First-principles data

Within PBEsol ΔSCF on r2SCAN+rVV10 geometries, a C atom (bonded to H, N and C, and to Hf of the surface) of intact adsorbed pyrrole on hydroxylated monoclinic HfO2(-111), with 2.3 terminal OH and 2.3 bridging OH per nm² (coverage 0.76 per nm²) (remark: its lab check passed, but had no case like this) is found to have a C 1s core-level binding energy (CLBE, from the surface's pre-adsorption vacuum level, aligned to one measured peak) of 290.20 eV.
the reaction Al(CH3)(Cp)* → Al(Cp)* + CH3* on Al-terminated Al3Ta(110) was studied in harmonic transition-state theory on RPBE//rev-vdW-DF2, where its log10 of the forward rate constant in s⁻¹ at 200 °C equals 7.9, its log10 of the forward rate constant in s⁻¹ at 300 °C equals 8.8, its log10 of the forward rate constant in s⁻¹ at 400 °C equals 9.4 and its log10(k_rev/s⁻¹) at 300 °C, per site at unit coverages equals 8.7.